Computed values

crystal	space group	theory	remark	result
NiPtCuAl	F-43m, no. 216	DFT-r2SCAN	-	reflectance dip wavelength 600 nm; reflectance at the dip 52 %
LiBiSnCl6	P-31c, no. 163	DFT-HSE06	-	computed band gap 3.34 eV
Mg2PdIn2	I41/amd	DFT-r2SCAN	-	ΔHf -0.34 eV/atom
Sc3Ru3Ga2B	P-62m	DFT-r2SCAN	-	Ru–B nearest-neighbor distance 2.31 Å; Sc–B nearest-neighbor distance 2.54 Å; Ru–Ga nearest-neighbor distance 2.71 Å
C26H22O10	P-1, no. 2	r²SCAN+rVV10 shifted to the HSE06 gap	-	photon energy at which the direct absorption coefficient reaches 1 μm⁻¹ 3.76 eV; computed optical absorption onset relative to Eg 0.02 eV; photon energy at which the direct absorption coefficient reaches 10 μm⁻¹ 4.53 eV; absorption coefficient at 589 nm from direct transitions 0.00 per μm; ideal solar cell efficiency for a 0.5 μm thick absorber with direct absorption only 0.3 %
Ba3ZrV2O9	C2, no. 5	r²SCAN+U	-	largest sphere-integrated spin magnetic moment 0.75 μ_B; min E(other magnetic orders) − min E(altermagnetic orders) -17 meV per magnetic atom
double perovskite Sr2YSbO6	-	DFT-r2SCAN	-	Y 4d electron count per atom (filled states) 1.3; barycentre of the filled part of the Y 4d band referenced to the valence band edge Ev -2.13 eV; Sb 5s electron count per atom (filled states) 0.7; barycentre of the filled part of the Sb 5s band referenced to the valence band edge Ev -7.00 eV; Sb 5p electron count per atom (filled states) 1.1; barycentre of the filled part of the Sb 5p band referenced to the valence band edge Ev -3.82 eV
TiFeCo2	P4/mmm	DFT-r2SCAN	-	magnetic moment on the titanium atom -0.31 μ_B; magnetic moment on the iron atom 3.13 μ_B; magnetic moment on the cobalt atom 1.62 μ_B
InZr4N3	P63/mmc, no. 194	DFT-r2SCAN	metallic, and in good metals electrons carry most of the heat	Pugh ratio (K/G) 1.63; longitudinal speed of sound 6.74 km s⁻¹; shear wave velocity 3.92 km s⁻¹; average sound velocity 4.35 km s⁻¹; Debye temperature θD 528 K; minimum phonon thermal conductivity 1.4 W/m-K
Sr2NiSbO6	I4/m, no. 87	r²SCAN+U	-	single-crystal elastic constant C16 12.1 GPa
SrAgAu	Pnma, no. 62	DFT-r2SCAN	-	N_4d(EF) of Sr in states/(eV·Sr atom) 0.35; N_4d(EF) of Ag in states/(eV·Ag atom) 0.025; N_5d(EF) of Au in states/(eV·Au atom) 0.037
Sc4CO	Imma	DFT-r2SCAN	-	reflectivity at 450 nm 28 %; reflectivity at 550 nm 46 %; reflectivity at 633 nm 44 %; reflectivity at 650 nm 45 %
Cs2AgF8	C2/m, no. 12	DFT-r2SCAN	-	NV (300 K) 2.4e+20 cm^-3; VB1–VB2 splitting in the spin channel of the VBM 0.18 eV; energy distance to the opposite-spin VBM 0.53 eV
HoMgSn	I4/mmm, no. 139	DFT-r2SCAN	-	ΔHf -0.66 eV/atom
V4GaC2S	P-6m2, no. 187	DFT-r2SCAN	-	unscreened Drude plasma energy 3.74 eV; lowest bare plasma energy over all polarisations 1.78 eV; lowest plasmon energy 22.19 eV; fraction of incident sunlight absorbed by an opaque specimen 43 %; visible light transmission (VLT) through a 10 nm film 23 %; energy width ΔE of the hyperbolic window 0.05 eV
Ca2SnBi4	I4/mmm	r²SCAN+rVV10	-	absorption cross section per unit volume of a small sphere in water from 400 to 700 nm 22 μm²/μm³; absorption cross section per unit volume of a small sphere in water from 700 to 1350 nm 3.1 μm²/μm³